Computed values

| Compound | Case | Method | Remark | Result |
|---|---|---|---|---|
| wurtzite AlN containing 8.33 at.% boron relative to total cations | (0001) film, +1% biaxial strain, one Al44B4N48 SQS | r2SCAN+rVV10 | - | cell volume normalized per cation site 20.19 Å3; c/a ratio 1.578; average internal cell parameter u, in units of c 0.3841; mean of the two in-plane normal stresses (positive in tension) 4.8 GPa |
| SiF2I2_ad → SiF2I_ad + I_ad on PtSi (011) (Si-terminated, axes b < a < c) | - | RPBE//rev-vdW-DF2 | not checked against measurements | energy of reaction with all species adsorbed separately -1.56 eV |